DFT results

Compound  Symmetry  Case  Theory  Remark  Result
ilmenite-type CuVO3  R-3, rhombohedral  hydrogen at an interstitial site  r2SCAN with HSE06 band edges  -  ZPL for capture of a valence-band hole (initial charge state 0) 0.95 eV; relaxation energy E_rel (hole capture, initial charge 0) 0.23 eV; average phonon energy for hole capture in charge state 0 53 meV; lower bound on the HR factor for hole capture at charge 0 4.3; classical barrier height Eb for nonradiative h⁺ capture at q = 0 0.56 eV; peak emission energy Eem for hole capture at charge 0 (if radiative) 0.72 eV
BaZnO2  P3121, trigonal  nitrogen substitutional on oxygen  r2SCAN with HSE06 band edges  -  ZPL for capture of a valence-band hole (initial charge state -1) 2.21 eV; relaxation energy E_rel (hole capture, initial charge -1) 0.72 eV; average phonon energy for hole capture in charge state -1 44 meV; lower bound on the HR factor for hole capture at charge -1 16.2; classical barrier height Eb for nonradiative h⁺ capture at q = -1 0.78 eV; peak emission energy Eem for hole capture at charge -1 (if radiative) 1.49 eV
garnet-type Ca3In2Si3O12  -  magnesium substitutional on indium  r2SCAN with HSE06 band edges  further charges may be stable  ZPL (e⁻ capture at q = 0) 4.14 eV; lattice relaxation energy for electron capture by the 0 charge state 1.36 eV; mean phonon energy of the q → q − 1 electron-capture transition with q = 0 68 meV; lower limit of the Huang-Rhys parameter for electron capture at q = 0 20.0; classical barrier for nonradiative electron capture in the 0 charge state 1.42 eV; peak emission energy Eem for electron capture at charge 0 (if radiative) 2.78 eV
Mg2Ge3O8  C2/m, monoclinic  nitrogen substitutional on oxygen, site 4i at 0.1 0 0.37  r2SCAN with HSE06 band edges  further charges may be stable  ZPL (e⁻ capture at q = 0) 2.89 eV; lattice relaxation energy for electron capture by the 0 charge state 1.24 eV; mean phonon energy of the q → q − 1 electron-capture transition with q = 0 70 meV; lower limit of the Huang-Rhys parameter for electron capture at q = 0 17.7; classical barrier for nonradiative electron capture in the 0 charge state 0.55 eV; peak emission energy Eem for electron capture at charge 0 (if radiative) 1.65 eV
beta-Y(BH4)3  -  lithium at an interstitial site  r2SCAN with HSE06 band edges  -  ZPL for capture of a valence-band hole (initial charge state 0) 5.27 eV; relaxation energy E_rel (hole capture, initial charge 0) 0.35 eV; peak emission energy Eem for hole capture at charge 0 (if radiative) 4.93 eV; PL band width W(300 K) for hole capture by the 0 state 0.45 eV
Ag2Ga2SeS3  C2, monoclinic  fluorine substitutional on sulfur, site 4c at 0.25 0.23 0.29  r2SCAN with HSE06 band edges  -  ZPL for capture of a valence-band hole (initial charge state -1) 1.24 eV; relaxation energy E_rel (hole capture, initial charge -1) 0.39 eV; average phonon energy for hole capture in charge state -1 21 meV; lower bound on the HR factor for hole capture at charge -1 18.3; classical barrier height Eb for nonradiative h⁺ capture at q = -1 0.46 eV; peak emission energy Eem for hole capture at charge -1 (if radiative) 0.85 eV
maricite-type AgMgVO4  -  terbium substitutional on silver  r2SCAN with HSE06 band edges  further charges may be stable  ZPL for capture of a valence-band hole (initial charge state +1) 2.51 eV; relaxation energy E_rel (hole capture, initial charge +1) 0.92 eV; average phonon energy for hole capture in charge state +1 69 meV; lower bound on the HR factor for hole capture at charge +1 13.4; classical barrier height Eb for nonradiative h⁺ capture at q = +1 0.68 eV; peak emission energy Eem for hole capture at charge +1 (if radiative) 1.59 eV
Ge4Se3S  P-1  Cr on Ge's site, site 2i at 0.24 0.62 0.62  r2SCAN+rVV10 with HSE06 band edges  -  ZPL for capture of a valence-band hole (initial charge state -1) 1.14 eV; relaxation energy E_rel (hole capture, initial charge -1) 0.17 eV; average phonon energy for hole capture in charge state -1 19 meV; lower bound on the HR factor for hole capture at charge -1 9.4; classical barrier height Eb for nonradiative h⁺ capture at q = -1 1.34 eV; peak emission energy Eem for hole capture at charge -1 (if radiative) 0.97 eV
Mg2ZnTe3  Cc, monoclinic  zinc-site vacancy  r2SCAN+rVV10 with HSE06 band edges  -  ZPL (e⁻ capture at q = -1) 1.62 eV; lattice relaxation energy for electron capture by the -1 charge state 0.34 eV; mean phonon energy of the q → q − 1 electron-capture transition with q = -1 25 meV; lower limit of the Huang-Rhys parameter for electron capture at q = -1 13.6; classical barrier for nonradiative electron capture in the -1 charge state 1.23 eV; peak emission energy Eem for electron capture at charge -1 (if radiative) 1.28 eV
NaPO3NH3  P63, hexagonal  oxygen-site vacancy  r2SCAN with HSE06 band edges  further charges may be stable  ZPL (e⁻ capture at q = +1) 4.74 eV; lattice relaxation energy for electron capture by the +1 charge state 1.62 eV; mean phonon energy of the q → q − 1 electron-capture transition with q = +1 109 meV; lower limit of the Huang-Rhys parameter for electron capture at q = +1 14.8; classical barrier for nonradiative electron capture in the +1 charge state 1.51 eV; peak emission energy Eem for electron capture at charge +1 (if radiative) 3.12 eV
RbH2I3O9  P1, triclinic  hydrogen self-interstitial  r2SCAN with HSE06 band edges  -  ZPL (e⁻ capture at q = 0) 2.61 eV; lattice relaxation energy for electron capture by the 0 charge state 1.89 eV
C19H20O  Cmc21, orthorhombic  oxygen-site vacancy  r2SCAN+rVV10 with HSE06 band edges  -  ZPL (e⁻ capture at q = +1) 3.06 eV; lattice relaxation energy for electron capture by the +1 charge state 0.20 eV; mean phonon energy of the q → q − 1 electron-capture transition with q = +1 127 meV; lower limit of the Huang-Rhys parameter for electron capture at q = +1 1.6; classical barrier for nonradiative electron capture in the +1 charge state 10.16 eV; peak emission energy Eem for electron capture at charge +1 (if radiative) 2.86 eV
wurtzite BeO  -  beryllium self-interstitial  DD-RSH-CAM  further charges may be stable  ZPL for capture of a valence-band hole (initial charge state +1) 7.88 eV; relaxation energy E_rel (hole capture, initial charge +1) 2.35 eV; average phonon energy for hole capture in charge state +1 107 meV; lower bound on the HR factor for hole capture at charge +1 22.0; classical barrier height Eb for nonradiative h⁺ capture at q = +1 3.25 eV; peak emission energy Eem for hole capture at charge +1 (if radiative) 5.53 eV
BeZnSi2P4  I-4  Be vacancy  r2SCAN with HSE06 band edges  further charges may be stable  ZPL (e⁻ capture at q = +2) 1.25 eV; lattice relaxation energy for electron capture by the +2 charge state 0.21 eV; mean phonon energy of the q → q − 1 electron-capture transition with q = +2 33 meV; lower limit of the Huang-Rhys parameter for electron capture at q = +2 6.5; classical barrier for nonradiative electron capture in the +2 charge state 1.24 eV; peak emission energy Eem for electron capture at charge +2 (if radiative) 1.03 eV
brannerite CdV2O6  -  cadmium self-interstitial  r2SCAN with HSE06 band edges  further charges may be stable  ZPL for capture of a valence-band hole (initial charge state +1) 2.47 eV; relaxation energy E_rel (hole capture, initial charge +1) 0.51 eV; average phonon energy for hole capture in charge state +1 75 meV; lower bound on the HR factor for hole capture at charge +1 6.8; classical barrier height Eb for nonradiative h⁺ capture at q = +1 1.86 eV; peak emission energy Eem for hole capture at charge +1 (if radiative) 1.95 eV
ferroelectric LiTaO3  R3c, rhombohedral  molybdenum substitutional on lithium  DD-RSH-CAM  -  ZPL (e⁻ capture at q = +4) 3.46 eV; lattice relaxation energy for electron capture by the +4 charge state 1.23 eV; mean phonon energy of the q → q − 1 electron-capture transition with q = +4 85 meV; lower limit of the Huang-Rhys parameter for electron capture at q = +4 14.6; classical barrier for nonradiative electron capture in the +4 charge state 1.01 eV; peak emission energy Eem for electron capture at charge +4 (if radiative) 2.23 eV